Calculated properties

CH6O8P2Pu [P21/c] by r²SCAN+rVV10 -> C 2p orbital occupancy per atom 3.6, DOS-weighted average of E − E_VBM over occupied C 2p states -4.29 eV, P 3p orbital occupancy per atom 1.2, DOS-weighted average of E − E_VBM over occupied P 3p states -5.24 eV, O 2p orbital occupancy per atom 4.9, DOS-weighted average of E − E_VBM over occupied O 2p states -3.26 eV
tetragonal Mg30NiVO32 [P4/mmm, tetragonal] by r²SCAN+U -> Ni 3d orbital occupancy per atom 8.2, DOS-weighted average of E − E_VBM over occupied Ni 3d states -5.05 eV, V 3d orbital occupancy per atom 3.6, DOS-weighted average of E − E_VBM over occupied V 3d states -1.08 eV, O 2p orbital occupancy per atom 5.5, DOS-weighted average of E − E_VBM over occupied O 2p states -4.87 eV